{"compound": "P21/c monoclinic phase of ZrO₂ with Sn dopants occupying 18.8% of cation sites", "system": "unstressed, disorder represented by a single Zr₂₆Sn₆O₆₄ quasirandom cell", "method": "DFT-r2SCAN", "remark": "not checked against measurements", "mean optical permittivity": 4.75}
{"compound": "Al/W co-substituted ZrO₂ (monoclinic, P21/c) with cation fractions of 6.25% and 3.12%, respectively", "system": "unstressed, disorder represented by a single Zr₂₉Al₂WO₆₄ quasirandom cell", "method": "DFT-PBEsol", "remark": "not checked against measurements", "mean optical permittivity": 5.29}
{"compound": "polar orthorhombic (Pca21) HfO2 with Gd on 6.25% of the cation sites, Si on 3.12% of the cation sites and compensating vacancies on 1.56% of the O sites", "system": "stress-free, one quasi-random Hf29Gd2SiO63 cell", "method": "r2SCAN+rVV10", "remark": "not checked against measurements", "mean optical permittivity": 4.63}
{"compound": "Yb-doped monoclinic HfO₂ (P21/c) with Yb on 18.8% of cation sites and charge-compensating vacancies on 4.69% of O sites", "system": "unstressed, disorder represented by a single Hf₂₆Yb₆O₆₁ quasirandom cell", "method": "DFT (LDA)", "remark": "not checked against measurements", "mean optical permittivity": 4.77}
{"compound": "tetragonal polymorph of HfO₂ (P42/nmc) with tin replacing 6.25% of the host cations", "system": "epitaxial constraint: polar phase (001), biaxial strain -2%, orientation of lowest energy for this phase, 1 SQS, Hf₃₀Sn₂O₆₄", "method": "DFT-r2SCAN", "remark": "not checked against measurements; the tetragonal cell is distorted, and is tetragonal only on average", "mean optical permittivity": 4.64}
{"compound": "P21/c monoclinic HfO₂ with 12.5% Gd and 6.25% Si cation-site substitution and 3.12% compensating O-site vacancies", "system": "unstressed, disorder represented by a single Hf₂₆Gd₄Si₂O₆₂ quasirandom cell", "method": "DFT (LDA)", "remark": "not checked against measurements", "mean optical permittivity": 4.75}
{"compound": "tetragonal polymorph of Hf₀.₅Zr₀.₅O₂ (P42/nmc) with titanium replacing 9.38% of the host cations", "system": "unstressed, disorder represented by a single Zr₁₅Hf₁₄Ti₃O₆₄ quasirandom cell", "method": "DFT-PBEsol", "remark": "not checked against measurements; the tetragonal cell is distorted, and is tetragonal only on average", "mean optical permittivity": 5.44}
{"compound": "Eu-doped monoclinic HfO₂ (P21/c) with Eu on 12.5% of cation sites and charge-compensating vacancies on 3.12% of O sites", "system": "unstressed, disorder represented by a single Hf₂₈Eu₄O₆₂ quasirandom cell", "method": "r2SCAN+rVV10", "remark": "not checked against measurements", "mean optical permittivity": 4.49}
{"compound": "Zn-doped monoclinic ZrO₂ (P21/c) with Zn on 6.25% of cation sites and charge-compensating vacancies on 3.12% of O sites", "system": "unstressed, disorder represented by a single Zr₃₀Zn₂O₆₂ quasirandom cell", "method": "DFT-HSE06", "remark": "not checked against measurements", "mean optical permittivity": 4.42}
{"compound": "tetragonal (P42/nmc) phase of HfO₂ with cation-site Nb on 6.25% of cation sites and anion-site N on 3.12% of anion sites", "system": "unstressed, disorder represented by a single Hf₃₀Nb₂O₆₂N₂ quasirandom cell", "method": "r2SCAN+rVV10", "remark": "not checked against measurements; the cell is held, and may deform if free", "mean optical permittivity": 4.93}
{"compound": "polar orthorhombic (Pca21) ZrO₂ with Sc on 6.25% of the cation sites and F on 3.12% of the anion sites", "system": "unstressed, disorder represented by a single Zr₃₀Sc₂O₆₂F₂ quasirandom cell", "method": "r2SCAN+rVV10", "remark": "not checked against measurements", "mean optical permittivity": 4.97}
{"compound": "P21/c monoclinic Hf₀.₅Zr₀.₅O₂ with 6.25% Gd and 6.25% Ga cation-site substitution and 3.12% compensating O-site vacancies", "system": "unstressed, disorder represented by a single Hf₁₄Zr₁₄Gd₂Ga₂O₆₂ quasirandom cell", "method": "DFT-PBEsol", "remark": "not checked against measurements", "mean optical permittivity": 4.99}
{"compound": "polar orthorhombic (Pca21) HfO2 with Lu on 12.5% of the cation sites and compensating vacancies on 3.12% of the O sites", "system": "stress-free, one quasi-random Hf28Lu4O62 cell", "method": "DFT-r2SCAN", "remark": "not checked against measurements", "mean optical permittivity": 4.57}
{"compound": "charge-compensated Gd-doped tetragonal Hf₀.₅Zr₀.₅O₂ (P42/nmc) with Gd on 6.25% of cation sites and vacancies on 1.56% of O sites", "system": "epitaxial constraint: polar phase (001), biaxial strain -3%, orientation of lowest energy for this phase, 1 SQS, Hf₁₅Zr₁₅Gd₂O₆₃", "method": "DFT-PBEsol", "remark": "not checked against measurements", "mean optical permittivity": 5.33}
{"compound": "P21/c monoclinic ZrO₂ with 6.25% Gd and 3.12% Si cation-site substitution and 1.56% compensating O-site vacancies", "system": "unstressed, disorder represented by a single Zr₂₉Gd₂SiO₆₃ quasirandom cell", "method": "DFT (LDA)", "remark": "not checked against measurements", "mean optical permittivity": 5.14}
{"compound": "charge-compensated Ca-doped tetragonal ZrO₂ (P42/nmc) with Ca on 3.12% of cation sites and vacancies on 1.56% of O sites", "system": "epitaxial constraint: polar phase (111), biaxial strain +2%, orientation of lowest energy for this phase, 1 SQS, Zr₃₁CaO₆₃", "method": "DFT (LDA)", "remark": "not checked against measurements; the tetragonal cell is distorted, and is tetragonal only on average", "mean optical permittivity": 5.45}